r2SCAN+rVV10 predicts that LaRhGe3(100) surface in #107 (4.4-Å-thick slab) (remark: doubtful: it includes the strain energy of another functional's geometry) has a surface energy σ of 1.25 J m⁻².
DFT-PBE gives Hg5In2Te8 in #119 a computed maximum gap around the Fermi energy of 0.278 eV and a computed energy gap between occupied and unoccupied states of 0.278 eV. As measured, Hg5In2Te8 (F-43m) has a band gap of 0.7 eV (298 K).
PW91 predicts that MgCdS2(11-20) surface in #156 (8.2-Å-thick slab) has an IP of 6.40 eV.
DFT-PBEsol gives FeGe2(101) surface in #140 (3.7-Å-thick slab) (remark: not the ground state) a surface energy σ of 1.32 J m⁻².
PET-OMat-S (machine-learned potential) gives chalcopyrite CuAlSe2 in #122 a formation energy of -0.63 eV/atom.
PBE+D3(BJ) predicts that CdZn5S4Se2 in Cm has a hole effective mass m_h* harmonically averaged over directions of 0.359 m_e.
SevenNet-l3i5+D3(BJ) (machine-learned potential) predicts that Zn5S4Se in #160 has a formation energy of -0.83 eV/atom.
DFT-r2SCAN predicts that a neutral missing oxygen atom (site 1 of 2) in Hf3ZrO8 in #121 (supercell size: 24 atoms, reference: pure elements) has an E_form of 6.54 eV.